We ran r²SCAN on Zr4TaS10 (space group C2/m) (remark: doubtful: it includes the strain energy of another functional's geometry) and found that its E_f is -1.67 eV per atom.
We ran PET-MAD-S 1.6 (machine-learned potential) on Ag2AsSe3 (space group Imm2) and found that its E_f is -0.13 eV per atom.
When CsLiBr2 (space group Immm) is calculated with PET-OMAD-S (machine-learned potential), the E_f is -1.78 eV per atom.
We ran HSE06 on orthorhombic Nb5Cr (space group Cmmm) and found that its E_f is 0.23 eV per atom.
We ran PBEsol on monoclinic SrSbS2I (space group P21/m) and found that its E_f is -1.15 eV per atom.
When Pd2Pt2Ni4Si3Ge (space group Pm) is calculated with MACE-MPA-0 (machine-learned potential), the E_f is -0.58 eV per atom.
We ran PBEsol on tetragonal Ba2SrMg (space group P4mm) and found that its E_f is -0.01 eV per atom.
We ran rVV10 on a nanosheet of triclinic YPSe4 (space group P-1) (1 layer) and found that its E_f is -0.72 eV per atom.
When orthorhombic Ca2Cu3O5 (space group Cmmm) is calculated with PBEsol, the E_f is -1.61 eV per atom.
When rhombohedral In5Ga2As7 (space group R3m) is calculated with HSE06, the E_f is -0.36 eV per atom.
We ran r²SCAN+SOC on tetragonal Ag5Cu2 (space group I4/mmm) (remark: doubtful: it includes the strain energy of another functional's geometry) and found that its E_f is 0.04 eV per atom.
When tetragonal LuCuAs2 (space group P4/nmm) is calculated with vdW-DF (remark: doubtful: it includes the strain energy of another functional's geometry), the E_f is -0.60 eV per atom.
When monoclinic Ca2ZrSnP3N (space group Pm) is calculated with r²SCAN, the E_f is -0.95 eV per atom.
When rhombohedral IrCo2Al4 (space group R-3m) is calculated with HSE06 (remark: doubtful: it includes the strain energy of another functional's geometry), the E_f is -0.50 eV per atom.
When Sc4C2SbTe (space group P-6m2) is calculated with HSE06 (remark: doubtful: it includes the strain energy of another functional's geometry), the E_f is -0.96 eV per atom.
When hexagonal Y2LuScO6 (space group P-6m2) is calculated with SCAN+rVV10 (remark: doubtful: it includes the strain energy of another functional's geometry), the E_f is -3.93 eV per atom.
We ran rev-vdW-DF2 on Ba2SrIn (space group I-4) (remark: doubtful: it includes the strain energy of another functional's geometry) and found that its E_f is -0.24 eV per atom.
We ran LDA on rhombohedral TaS2H (space group R3m) and found that its E_f is -1.09 eV per atom.
We ran MACE-MPA-0 (machine-learned potential) on FePdPt3 (space group Cm) and found that its E_f is -0.15 eV per atom.
When rhombohedral Sn6B3O9Br2Cl (space group R3) is calculated with LAK, the E_f is -1.84 eV per atom.
When tetragonal RbKZrCl6 (space group I-4) is calculated with MACE-MPA-0+D3(BJ) (machine-learned potential), the E_f is -2.18 eV per atom.
When tetragonal Cu8SiGe (space group P4/m) is calculated with HSE06, the E_f is -0.04 eV per atom.
We ran SevenNet-l3i5 (machine-learned potential) on tetragonal Pd4Ni (space group I4/m) and found that its E_f is 0.04 eV per atom.
We ran PBEsol on tetragonal BaPbTaNbO6 (space group I4/mmm) and found that its E_f is -2.57 eV per atom.